First-principles data

Cd4ZnS4Se [R3m], (11-20) face, 4.1 Å film by DFT (PBEsol) → computed VBM–CBM gap 2.1 eV
LuAlF6 [Fm-3m] by DD-r2SCANH → computed VBM–CBM gap 13.4 eV
CaPtAl2 [R3m], (11-20) face, 8.6 Å film by r2SCAN meta-GGA → computed VBM–CBM gap 0.0 eV
Mo2N3 [Cm] by DFT (PBEsol) → computed VBM–CBM gap 0.0 eV
LaAu2GaSn [P4/nmm], (100) face, 9.1 Å film by HSE06 hybrid DFT → computed VBM–CBM gap 0.0 eV
OsOF3 [Cmcm], freestanding sheet, 2 layers by HSE06+D3(BJ) → computed VBM–CBM gap 0.0 eV
NbNiSn [F-43m], (110) face, 10.5 Å film by HSE06 hybrid DFT → computed VBM–CBM gap 0.0 eV
MgScPt [Pnma], (001) face, 8.3 Å film by HISS → computed VBM–CBM gap 0.0 eV
ZrCu2Ga [Fm-3m], (110) face, 8.7 Å film by HSE06 hybrid DFT → computed VBM–CBM gap 0.0 eV
Sr2Zr3O8 [C2/m], (110) face, 11.2 Å film by HISS → computed VBM–CBM gap 5.9 eV
LaRhPdP2, (100) film, about 8 Å thick (on the ordered crystal's own axes) by PBEsol+SOC → computed VBM–CBM gap 0.0 eV
UOSe [P4/nmm] by PBEsol+U (remark: doubtful) → computed VBM–CBM gap 0.0 eV
InGaP2 [R-3m], (11-20) face, 8.0 Å film by HSE06 hybrid DFT → computed VBM–CBM gap 1.5 eV [lab value: bulk InGaP2 (phase not stated): band gap = 1.8 eV]
Pt6Ni5P [Immm], (010) face, 10.4 Å film by r2SCAN meta-GGA → computed VBM–CBM gap 0.0 eV
SrPdSb, (11-20) film, about 9 Å thick (on the ordered crystal's own axes), with As for the outermost Sb by HSE06 hybrid DFT → computed VBM–CBM gap 0.0 eV
LaRuIn4 [Pmma] by N12 → computed VBM–CBM gap 0.0 eV
alpha-CsReO4 [I41/amd], (001) surface, 14.7 Å film by DFT-LDA → computed VBM–CBM gap 4.0 eV
MnZrS3 [P21/m], (100) face, 13.9 Å film by DFT-LDA → computed VBM–CBM gap 0.0 eV
Fe3Sn [Pm-3m] by TM → computed VBM–CBM gap 0.0 eV
Ni3Ag3Sn2 [R-3m], (11-20) face, 8.7 Å film by HSE06 hybrid DFT → computed VBM–CBM gap 0.0 eV
4Hb-tantalum disulfide, freestanding sheet, 1 layer by HSE06+D3(BJ) → computed VBM–CBM gap 0.0 eV
germanium monoxide [Pca21] by r2SCAN+rVV10 → computed VBM–CBM gap 2.2 eV
Sc4Pt2CuZn, (11-20) film, about 9 Å thick ({110} on the underlying cubic axes) by HSE06 hybrid DFT → computed VBM–CBM gap 0.0 eV
MgZn5Ge3O12 [P1] by HSE06 hybrid DFT → computed VBM–CBM gap 4.3 eV
Ru4Ta3NbC6 [P1] by HSEsol → computed VBM–CBM gap 0.0 eV
Mg2AuAg [Fm-3m], (110) face, 13.9 Å film by HSEsol → computed VBM–CBM gap 0.0 eV
tin(II) monofluorophosphate [P21/c], freestanding sheet, 2 layers by TASK → computed VBM–CBM gap 5.4 eV
Hf2Zr2NbN5 [Imm2], (010) face, 6.8 Å film by HSE06 hybrid DFT → computed VBM–CBM gap 0.0 eV
Ti2NbAl3 [P-3m1] by PBEsol+DMFT → computed VBM–CBM gap 0.0 eV
AgAu3Cd2O8 [P-1] by DFT (PBEsol) → computed VBM–CBM gap 0.8 eV
AgBiF4 [P4/mmm] by PBEsol+D3(BJ) → computed VBM–CBM gap 1.8 eV
rock-salt SrSe [Fm-3m] by GW (G0W0 from PBE) → computed VBM–CBM gap 3.4 eV [lab value: band gap = 3.81 eV (NaCl structure, 2 K, indirect, X-Gamma)]